Calculated properties

Q: What does rMS-RPBEl give for intermetallic IrCo₇ (Fm3̄m)?
A: The density of states within about 0.2 eV of the Fermi level is 0.756 states/eV per atom, the spin polarisation near the Fermi level is -49.45 % and the largest spin moment on one atom is 1.929 μB.

Task: estimate the DFT-r2SCAN result for TlIrTe2 (P-3m1) (on the lattice of KIrTe2).
Answer: density of states within about 0.2 eV of the Fermi level 0.193 states/eV per atom and mean Fermi velocity 4.023 10⁵ m/s

Q: What does optB88-vdW give for intermetallic BaZnGaSn₂ (I4̄m2)?
A: The density of states within about 0.2 eV of the Fermi level is 0.228 states/eV per atom.

Task: estimate the DFT (LDA) result for EuGe2-type BaSi₂ ((101̄0)-plane biaxial strain: +1.5%).
Answer: density of states within about 0.2 eV of the Fermi level 0.362 states/eV per atom, mean Fermi velocity 5.936 10⁵ m/s, energy relative to the unstrained cell 3.768 meV/atom and mean in-plane stress, positive in tension 1.475 GPa

Q: What does PBEsol+SOC give for VPt (P4/mmm)?
A: The density of states within about 0.2 eV of the Fermi level is 0.723 states/eV per atom and the mean Fermi velocity is 4.385 10⁵ m/s.

Task: estimate the DFT (LDA) result for yttrium gold silicide (YAu₂Si₂) (I4/mmm).
Answer: density of states within about 0.2 eV of the Fermi level 0.235 states/eV per atom

Q: What does DFT-r2SCAN give for Ta5Ni2 (I4/mmm) (on the lattice of Ta5Pd2)?
A: The density of states within about 0.2 eV of the Fermi level is 0.993 states/eV per atom.

Task: estimate the WC result for intermetallic Ta₇Pt (I4/mmm) (-1.5% uniaxial deformation along [100], cell otherwise fixed).
Answer: density of states within about 0.2 eV of the Fermi level 0.692 states/eV per atom

Task: estimate the DFT-r2SCAN result for tantalum selenide (Ta₂Se₃) (P2₁/m) (+2.4% (100) biaxial strain, out-of-plane dimension fixed).
Answer: density of states within about 0.2 eV of the Fermi level 0.419 states/eV per atom, energy relative to the unstrained cell 12.63 meV/atom and mean in-plane stress, positive in tension 3.899 GPa

Q: What does DFT-PBEsol give for Ru2PtAl3 (Cmmm)?
A: The density of states within about 0.2 eV of the Fermi level is 0.271 states/eV per atom, the shear modulus (Hill average) is 122.1 GPa, the Young's modulus (Hill average) is 308.9 GPa, the Drude plasma energy (mean over directions) is 5.090 eV, the resistivity times mean free path, ρλ (mean over directions) is 15.36 10⁻¹⁶ Ω m² and the Poisson's ratio (Hill average) is 0.264.

Q: What does DFT-r2SCAN give for Mn₈CN (Fm3̄m)?
A: The density of states within about 0.2 eV of the Fermi level is 0.827 states/eV per atom, the spin polarisation near the Fermi level is -60.06 % and the largest spin moment on one atom is 4.057 μB.

Q: What does DFT-PBEsol give for intermetallic TaRuCo (P6₃/mmc) (under 9 GPa pressure)?
A: The density of states within about 0.2 eV of the Fermi level is 0.645 states/eV per atom.

Task: estimate the vdW-DF-cx result for palladium nickel silicide (PdNi₃Si₄) (Amm2) (+2% (100) biaxial strain, out-of-plane dimension fixed).
Answer: density of states within about 0.2 eV of the Fermi level 0.297 states/eV per atom

Task: estimate the DFT-HSE06 result for CoRh7 (Fm-3m) (remark: not the ground state).
Answer: density of states within about 0.2 eV of the Fermi level 0.675 states/eV per atom, spin polarisation near the Fermi level 4.83 %, shear modulus (Hill average) 153.1 GPa, Young's modulus (Hill average) 384.5 GPa, elastic constant C11 410.7 GPa and elastic constant C12 188.2 GPa

Task: estimate the r2SCAN+SOC result for titanium molybdenum silicide (Ti₃MoSi₂) (Fmm2) (+1% axial strain in the [010] direction).
Answer: density of states within about 0.2 eV of the Fermi level 0.738 states/eV per atom, energy relative to the unstrained cell 1.388 meV/atom and uniaxial stress, positive in tension 2.884 GPa

Task: estimate the DFT (LDA) result for MgHf3N4 (Pm-3m) (+3.6% shear strain between [001] and [110]).
Answer: density of states within about 0.2 eV of the Fermi level 0.147 states/eV per atom, energy relative to the unstrained cell 7.694 meV/atom and shear stress 6.362 GPa